[DFT-PBEsol] La₈Pd₂Se₂S₃O (space group C2/m): ρ_calc = 6.675 g/cm³, average nearest-neighbor distance = 2.833 Å, a-axis lattice constant = 14.35 Å, b-axis lattice constant = 8.107 Å, lattice parameter c = 8.315 Å, conventional unit cell angle β = 124.9 deg
[DFT (r2SCAN)] Cu₂GeSTeSe (space group P1): ρ_calc = 5.490 g/cm³, average nearest-neighbor distance = 2.355 Å, mean nearest-neighbour (NN) distance of selenium for a coordination number of 4 = 2.407 Å, mean nearest-neighbour (NN) distance of tellurium for a coordination number of 4 = 2.558 Å
[DFT-PBEsol] BaSr₂Y₃Ag₃In₃ (space group Imm2): ρ_calc = 6.256 g/cm³, average nearest-neighbor distance = 3.230 Å, a-axis lattice constant = 5.396 Å, b-axis lattice constant = 16.15 Å, lattice parameter c = 7.600 Å, mean nearest-neighbour (NN) distance of strontium for a coordination number of 8 = 3.251 Å
[DFT (r2SCAN)] Ag₂Au₆Sn intermetallic (space group Imm2): ρ_calc = 15.49 g/cm³, average nearest-neighbor distance = 2.906 Å, a-axis lattice constant = 4.179 Å, b-axis lattice constant = 8.821 Å, lattice parameter c = 8.819 Å, mean nearest-neighbour (NN) distance of gold for a coordination number of 12 = 2.942 Å